| compound | space group | system | method | remark | result |
|---|---|---|---|---|---|
| 4H-SiC | - | nitrogen-titanium pair (N_C–Ti_Si), 4H polytype, charge 0, spin 1/2, on the hexagonal site of C and the quasi-cubic site of Si, about Cs symmetry, nucleus: Si with 4 C at 1.85 to 1.91 Å, 3.22 Å from the atom with the most spin, mean of 2 alike | PBEsol on HSE06 geometries | the isotropic part lacks core polarization | isotropic ²⁹Si hyperfine coupling a -9.62 MHz; axial ²⁹Si hyperfine coupling b (A∥ = a + 2b) -0.55 MHz |
| O atom in an interstitial position near the boundary between orthorhombic HfO2(100) and amorphous SiO2 | - | 5.6 Å into the orthorhombic HfO2 from interface 2, bonded to 3 Hf + 1 O at charge 0, bonded to 3 Hf at charge -2 | HISS | one site in one model; the same calculation in HSE06 missed its lab check | effective correlation energy U (charge -1) -1.26 eV |
| Si(001)-(2×1):H surface (termination intact outside the sites involved) | - | band of the symmetric Ge-H stretch of GeH3 bonded to Ge (one mode per cell) at the reacting site after the step Ge2H6(g) → Ge2H5* + H* (at the two atoms of one dimer (bare Si and bare Si)), cell covering 2.4 square nanometres | r2SCAN+rVV10 | the product may have lower forms | harmonic wavenumber 2126 cm-1; anharmonic wavenumber (Morse estimate) 2049 cm-1; harmonic wavenumber with D in place of H 1507 cm-1 |
| β-Si3N4 | - | hafnium-hafnium pair (Hf_Si–Hf_Si), charge -2, atom: Hf with 5 N at 1.99 to 2.90 Å, part of the defect | r2SCAN ΔSCF | such values missed their lab check, which had only other elements; the frozen core may make Hf's shifts 10 to 20% too large | core-level Hf 4f binding-energy shift (relative to Hf on Si's site at charge 0) -2.07 eV; initial-state part of the Hf 4f shift (relative to Hf on Si's site at charge 0) -1.82 eV; final-state (screening) part of the Hf 4f shift (relative to Hf on Si's site at charge 0) -0.25 eV |
| hydroxylated monoclinic ZrO2(-111), with 4.5 bridging OH per nm² | - | reaction O-H* + HfCp(NMe2)3 → O-Hf(C5H5)(NMe2)2* + HNMe2 (first ligand exchange), 1.33 nm² cell | r2SCAN+rVV10 | charges from the smooth valence density | Bader charge of the reacting O atom at the transition state -1.32 e; Bader charge of the reacting H atom at the transition state 0.57 e; Bader charge of the reacting Hf atom at the transition state 2.37 e; Bader charge of the reacting N atom at the transition state -1.27 e |
| Ge | - | indium-nitrogen pair (In_Ge–N_Ge), at the measured lattice, charge -1, spin 1/2, about C3v symmetry, nucleus: Ge with 4 Ge at 2.44 to 2.50 Å, 2.5 Å from the atom with the most spin, mean of 6 alike | DD-PBE0 on HSE06 geometries | the cell is far too small for this state; sensitive to the k-mesh; rough, as it's sensitive to the k-mesh; the isotropic part lacks core polarization | isotropic ⁷³Ge hyperfine coupling a -13.6 MHz; axial ⁷³Ge hyperfine coupling b (A∥ = a + 2b) -0.56 MHz |
| interstitial O atom in the vicinity of the a-Al2O3/a-InGa3Zn2O8 interface | - | in a-InGa3Zn2O8, 0.8 Å from interface 1, nearest neighbours 1 O + 1 Zn (q = +1) and 1 Al + 1 Ga + 1 Zn (q = -2) | HSE06 | one site in one model; this method missed its lab check; includes rebonding | vertical level above valence band of amorphous InGa3Zn2O8 (charge +1 to 0) 3.62 eV; relaxation energy after the vertical transition (charge +1 to 0) 1.92 eV; mass-weighted displacement ΔQ between the charge states (+1/0) 9.2 amu^½ Å |
| Mg substituting for Rh at the Σ5 (310)[001] symmetric tilt grain boundary in RhAl with the CsCl structure | - | lowest-energy site, one solute atom per 0.84 nm² | r2SCAN | - | shortest Mg-Rh distance from the solute 2.43 Å; shortest Mg-Al distance from the solute 2.69 Å; Voronoi volume of the Mg solute 15.9 Å³ |
| monoclinic HfO2 | - | hafnium-site rhodium, charge +1, spin 1, about C1 symmetry, nucleus: O with 1 Rh at 1.84 Å and 2 Hf at 2.31 to 2.33 Å, 1.84 Å from the atom with the most spin | PBEsol on HSE06 geometries | - | isotropic ¹⁷O hyperfine coupling a -7.50 MHz; axial ¹⁷O hyperfine coupling b (A∥ = a + 2b) -16.0 MHz; net spin on the atom (in its Voronoi cell) 0.413 electrons |
| Zn-Se bond breaking by HCl(aq) in ZnSe modeled as a Zn(OH)(H2O)2-SeH cluster | - | 1 M pre-complexed etchant, +3 explicit H2O, new metal-ligand bond forms first | ωB97M-V/SMD//B3LYP-D4 | this method missed its lab check; the change with temperature is unreliable; the metal has fewer neighbors than in many solids, so may react far more easily than its film; the metal may hold too few waters; ωB97M-V's barriers on metals are below measured ones | Gibbs energy barrier at 80 °C (largest rise from the reactants or any minimum reached first) 56.9 kJ/mol; log10 of the Eyring rate per bond in s⁻¹ (80 °C, 1 mol/L of preassociated etchant) 4.4 |
| cubic Y2O3 | Ia-3 | Ca on Y's site next to Ca on Y's site, charge -1, spin 1/2, on the Y site with 6 O at a mean 2.28 Å and the Y site with 6 O at a mean 2.28 Å, about C1 symmetry, nucleus: Ca with 6 O at 2.24 to 2.63 Å, part of the defect, 2.63 Å from the atom with the most spin | PBEsol on HSE06 geometries | this charge is never the stable one | quadrupole coupling eQVzz/h of ⁴³Ca -1.77 MHz; net spin on the atom (in its Voronoi cell) 0.000 electrons |
| free-standing 1T-PtSe2 monolayer with I at the Se site | - | - | HSE06 | a charge is only barely stable; such values missed their lab check | transition level above valence band (0/-1) 1.86 eV; transition level below conduction band (0/-1) 0.12 eV; transition level relative to the vacuum level (0/-1) -4.28 eV |
| interstitial H near SiO2 on polar Al0.25Ga0.75N faces | - | 3.4 Å into the Al0.25Ga0.75N from interface 1, the metal face, (0001), of Al0.25Ga0.75N against SiO2, bonded to 1 N at charge +1, bonded to 2 Al + 1 Ga at charge -1 | r2SCAN | one site in one model; its depth differs with its charge; the same calculation in HSE06 missed its lab check | transition level above valence band of Al0.25Ga0.75N (+1/-1) 2.21 eV |
| wurtzite ZnO | P63mc | Cu on Zn's site next to interstitial Li, charge +1, spin 1/2, about C1 symmetry, nucleus: O with 1 Cu at 1.96 Å and 3 Zn at 2.00 to 2.02 Å, 1.96 Å from the atom with the most spin | DD-PBE0 on HSE06 geometries | - | isotropic ¹⁷O hyperfine coupling a -34.4 MHz; axial ¹⁷O hyperfine coupling b (A∥ = a + 2b) -14.4 MHz; quadrupole coupling eQVzz/h of ¹⁷O -2.04 MHz; net spin on the atom (in its Voronoi cell) 0.080 electrons |
| Al on Si's site near the interface of SiO2 on the polar faces of 4H-SiC | - | 1.3 Å into the amorphous SiO2 from interface 2, the C face, (000-1), of 4H-SiC against SiO2, at a site bonded to 1 C + 3 O | HSE06 | one site in one model; this method missed its lab check | transition level above valence band of amorphous SiO2 (0/-1) 2.65 eV; transition level below conduction band of amorphous SiO2 (0/-1) 4.82 eV |
| transition state of the gas-phase protolysis TaHCp2(OH)2 + H2O → TaCp2(OH)3 + H2 | - | reaction path with spin multiplicity 1 | ωB97X-D3(BJ) | - | magnitude of the imaginary frequency 1100 cm-1; Ta-H distance (additional bond between the two reactants) 2.05 Å; Ta-H Mayer bond order (additional bond between the two reactants) 0.20; total Hirshfeld charge on the first reactant's atoms 0.08 e |